Calculated properties

Formula, Symmetry, System, Functional, Remark, Result
Hf2InN, R-3m, -1% uniaxial strain along [11-20], MS1, -, N(E) within ~0.2 eV of EF 0.342 states/eV per atom
Pt2PbGa2, #194, -, BEEF-vdW, -, N(E) within ~0.2 eV of EF 0.396 states/eV per atom
Mo5Pt3Ni2, #8, at 10 GPa, DFT-HSE06, -, N(E) within ~0.2 eV of EF 0.548 states/eV per atom
NiPd5, #12, -, DFT-PBEsol, -, N(E) within ~0.2 eV of EF 1.662 states/eV per atom; spin polarisation near the Fermi level -56.84 %; highest spin moment of any atom 1.014 μ_B
Ti3RuZn2, #123, uniaxially strained by +1% along [001], DFT-PBEsol, -, N(E) within ~0.2 eV of EF 0.460 states/eV per atom; elastic strain energy 0.342 meV per atom; uniaxial stress σ (positive in tension) 0.892 GPa
Al3NiS6, #148, -, DFT-r2SCAN, -, N(E) within ~0.2 eV of EF 0.316 states/eV per atom; spin polarisation near the Fermi level 88.73 %; highest spin moment of any atom 0.995 μ_B
VSe, P63/mmc, -, DFT-r2SCAN, not the ground state, N(E) within ~0.2 eV of EF 0.089 states/eV per atom; spin polarisation near the Fermi level 36.06 %; highest spin moment of any atom 2.716 μ_B
CuBi, Pmma, +1% biaxial strain in the (001) plane, rev-vdW-DF2, doubtful, N(E) within ~0.2 eV of EF 0.363 states/eV per atom
TiPt2S2Se4, #156, at 1 GPa, r²SCAN+D3(BJ), -, N(E) within ~0.2 eV of EF 0.231 states/eV per atom
Ti3Nb3Pb2, R32, on the lattice of Ti3Nb3Pt2, WC, -, N(E) within ~0.2 eV of EF 1.436 states/eV per atom
MoAl8, #139, -, MS0, -, N(E) within ~0.2 eV of EF 0.492 states/eV per atom
Fe2Co2Ni, #160, (0001)-plane biaxial strain: -1.2%, TPSS, -, N(E) within ~0.2 eV of EF 0.952 states/eV per atom; spin polarisation near the Fermi level -39.54 %; highest spin moment of any atom 2.424 μ_B
MgRu4Ga3, #166, -, DFT-PBEsol, -, N(E) within ~0.2 eV of EF 1.011 states/eV per atom
Fe3CoN4, #215, (001)-plane biaxial strain: +1.5%, AM05, -, N(E) within ~0.2 eV of EF 0.540 states/eV per atom
InBi, #129, (110)-plane biaxial strain: +2.4%, WC, "doubtful: the k-mesh, or the interpolation on it, may be too coarse", N(E) within ~0.2 eV of EF 0.263 states/eV per atom; average Fermi velocity 5.523 10⁵ m/s
BaLiZnAl, #160, lattice fixed to that of BaCuZnAl, DFT-HSE06, -, N(E) within ~0.2 eV of EF 0.395 states/eV per atom; average Fermi velocity 5.367 10⁵ m/s
YCo, #194, lattice fixed to that of YRu, DFT-r2SCAN, -, N(E) within ~0.2 eV of EF 0.531 states/eV per atom; average Fermi velocity 4.910 10⁵ m/s; spin polarisation near the Fermi level -3.02 %; highest spin moment of any atom 1.396 μ_B
1T-PdSe2, #164, uniaxially strained by -1% along [1-100], DFT-HSE06, -, N(E) within ~0.2 eV of EF 0.290 states/eV per atom; average Fermi velocity 4.831 10⁵ m/s; elastic strain energy 0.527 meV per atom; uniaxial stress σ (positive in tension) -0.951 GPa
Mo8Cr, I4/mmm, +1% biaxial strain in the (001) plane, DFT-HSE06, -, N(E) within ~0.2 eV of EF 0.451 states/eV per atom
TaMoN2, Pmma, -, DFT (LDA), -, N(E) within ~0.2 eV of EF 0.459 states/eV per atom
CaIr2In2, I4/mmm, "+3% uniaxial strain along [001], other dimensions held", WC, -, N(E) within ~0.2 eV of EF 0.480 states/eV per atom
YFeB, #129, at 8 GPa, rMS-RPBEl, doubtful: it relaxed to a cell whose proportions differ from the given one's by over 8%, N(E) within ~0.2 eV of EF 0.637 states/eV per atom; spin polarisation near the Fermi level -24.85 %; highest spin moment of any atom 1.582 μ_B
Nb2GaC MAX phase, P63/mmc, +2.4% uniaxial strain along [11-20], DFT-r2SCAN, -, N(E) within ~0.2 eV of EF 0.437 states/eV per atom; elastic strain energy 6.248 meV per atom; uniaxial stress σ (positive in tension) 5.676 GPa
FePt3Cu2, #123, -, SOGGA, -, N(E) within ~0.2 eV of EF 0.553 states/eV per atom; spin polarisation near the Fermi level -46.43 %; highest spin moment of any atom 3.133 μ_B